First-principles data

r2SCAN run on VNi₅ in C2/m, No. 12, (110) slab, 6.3 Å thick film finished: surface formation energy = 2.84 J/m2
r²SCAN+D4 run on BaTlAs in P3m1, No. 156, (112̄0) slab, 9.2 Å thick film finished: surface formation energy = 0.51 J/m2